Ba2GaSbS5 (space group Pnma) was studied in r2SCAN+rVV10 and r2SCAN, where its strongest infrared line equals 266 cm-1, its strongest infrared line's intensity equals 470 km/mol, its total infrared intensity equals 3266 km/mol and its highest polar longitudinal frequency equals 398 cm-1.
TiYSbO₆ (space group P3̄1c) was studied in DFT-r2SCAN, where its strongest infrared line equals 294 cm-1, its strongest infrared line's intensity equals 2765 km/mol, its total infrared intensity equals 9898 km/mol and its highest polar longitudinal frequency equals 731 cm-1.
CaCo3(P2O7)2 (space group P21/c) was studied in r2SCAN+U and HSE06, where its strongest infrared line equals 1000 cm-1, its strongest infrared line's intensity equals 1780 km/mol, its total infrared intensity equals 15081 km/mol and its highest polar longitudinal frequency equals 1234 cm-1.
Within PBEsol+U, UPd₃Cs₂Se₆ (space group Fmmm) is found to have a strongest infrared line of 163 cm-1, a strongest infrared line's intensity of 153 km/mol, a total infrared intensity of 730 km/mol and a highest polar longitudinal frequency of 257 cm-1.
CuZn₃O₉P₂ (space group C2/m) was studied in r2SCAN and HSE06, where its strongest infrared line equals 955 cm-1, its strongest infrared line's intensity equals 1512 km/mol, its total infrared intensity equals 10144 km/mol and its highest polar longitudinal frequency equals 1211 cm-1.
Within r2SCAN+rVV10 and r2SCAN, CH₃Cl₃Te (space group P2₁/c) is found to have a strongest infrared line of 186 cm-1, a strongest infrared line's intensity of 209 km/mol, a total infrared intensity of 1148 km/mol and a highest polar longitudinal frequency of 3182 cm-1.
Within DFT-r2SCAN, Y₄CaS₇ (space group Cm) is found to have a strongest infrared line of 217 cm-1, a strongest infrared line's intensity of 1061 km/mol, a total infrared intensity of 6771 km/mol and a highest polar longitudinal frequency of 363 cm-1.
Within r2SCAN+U and HSE06, Mo₂CaBa₃O₉ (space group C2) is found to have a strongest infrared line of 567 cm-1, a strongest infrared line's intensity of 2108 km/mol, a total infrared intensity of 17950 km/mol and a highest polar longitudinal frequency of 809 cm-1.